Simulation summary

| crystal | symmetry | system | method | remark | result |
|---|---|---|---|---|---|
| intermetallic TaW7 | P4/mmm, tetragonal | - | LDA | - | volume 16 Å³ per atom |
| strontium yttrium selenide (SrY4Se5) | R-3m, rhombohedral | - | PET-OMAD-S (machine-learned potential) | - | volume 24 Å³ per atom |
| Pb2HgSTe2 | I4/mmm, tetragonal | pressurized to 4.5 GPa | PBEsol | - | density of states N(E) averaged over approximately E_F ± 0.2 eV 0.124 states/eV per atom |
| Ba2La2Cu2Se3S3 | Pm, monoclinic | under biaxial strain of +4.5% in the (001) plane | r2SCAN | - | m_e* 0.66 mₑ |
| In3PAs2 | P-3m1, trigonal | - | vdW-DF | - | volume 25 Å³ per atom |
| GaAs5Se6Te3 | P3m1, trigonal | - | r²SCAN+D3(BJ) | doubtful: the gap is so narrow that the bands may be inverted | directionally averaged hole effective mass (harmonic mean) 0.845 mₑ |
| magnesium silver fluoride (MgAg2F12) | P-4m2, tetragonal | - | SevenNet-l3i5+D3(BJ) (machine-learned potential) | doubtful: it relaxed to a cell whose proportions differ from the given one's by over 8% | elastic stiffness constant C44 1.32 GPa; ν_VRH 0.364 |
| manganese palladium platinum oxide (MnPdPtO6) | P-31c, trigonal | - | r²SCAN+rVV10 | - | formation energy per atom -1.0 eV per atom |
| In5AlP4Sb2 | P3m1, trigonal | - | PBEsol | - | volume 27 Å³ per atom |
| intermetallic TlSnBi | R3m, rhombohedral | - | PBEsol | - | density of states N(E) averaged over approximately E_F ± 0.2 eV 0.383 states/eV per atom; Fermi velocity averaged over the Fermi surface 6.691 10⁵ m/s |
| cadmium lead copper oxide (CdPbCu4O6) | Pmm2, orthorhombic | - | r2SCAN | - | formation energy per atom -0.8 eV per atom |
| intermetallic CrCo4Ga3 | P4/mmm, tetragonal | pressurized to 16 GPa | PBEsol | - | density of states N(E) averaged over approximately E_F ± 0.2 eV 0.643 states/eV per atom; spin polarisation near the Fermi level 62.94 %; highest spin moment of any atom 1.446 μB; magnetocrystalline anisotropy energy (positive for an easy axis) 0.038 meV atom⁻¹; MAE density (easy axis if positive) 0.566 MJ/m³; μ_orb of the most magnetic element 0.003 μB |
| BaVAsO6 | P-31c, trigonal | - | HSE06 | - | volume 14 Å³ per atom |
| intermetallic TiPd2Ag4 | C2/m, monoclinic | ε = +1% along [010], all other strain components zero | OFR2 | - | density of states N(E) averaged over approximately E_F ± 0.2 eV 0.476 states/eV per atom |
| InAlPBi | P3m1, trigonal | - | PBEsol+D3 | - | Hill shear modulus 23.79 GPa; modulus of elasticity (Hill average) 62.26 GPa; elastic stiffness constant C11 88.34 GPa; elastic stiffness constant C12 41.91 GPa; elastic stiffness constant C13 28.07 GPa; elastic stiffness constant C33 116.0 GPa |
| magnesium ruthenium oxide (MgRuO4) | I41/a, tetragonal | - | r2SCAN | - | density ρ 4.951 g/cm3; ⟨d_NN⟩ 1.858 angstrom; lattice parameter a 4.881 angstrom; unit cell dimension c 10.66 angstrom; average distance from the Mg site to its 8 nearest neighbors 2.226 angstrom |
| intermetallic MnNi2Pd2Cu3 | P4mm, tetragonal | - | PBEsol+DMFT | - | long-time d-shell moment in the paramagnet (maximum over sites) 3.675 μB; largest instantaneous d-shell magnetic moment 3.806 μB |
| hafnium lead carbide (Hf2Pb2C) | R-3m, rhombohedral | - | HSE06 | - | formation energy per atom -0.5 eV per atom |
| Y4AsSb2Se | Imma | Imma order with 46% unlike pairs | LDA | - | calculated band-gap energy 0.0 eV |
| sodium silver vanadium telluride (NaAg3VTe4) | P-43m, cubic | - | sX-LDA | - | net magnetic moment μ 0.1 μ_B/atom |
| tin platinum oxide (SnPtO4) | Cmmm, orthorhombic | under biaxial strain of +1.5% in the (100) plane | PBEsol | - | volume 12 Å³ per atom |
| Al2B4N5P | P3m1 | - | rVV10 | - | density of states N(E) averaged over approximately E_F ± 0.4 eV 0.161 states/eV per atom |
| copper iron sulfide (CuFeS2) | P-4m2, tetragonal | keeping the CuAlS2 lattice | PBEsol+DMFT | - | long-time d-shell moment in the paramagnet (maximum over sites) 3.024 μB; largest instantaneous d-shell magnetic moment 3.191 μB |
| zirconium telluride (Zr3Te4) | R-3m, rhombohedral | - | rev-vdW-DF2 | - | formation energy per atom -0.7 eV per atom |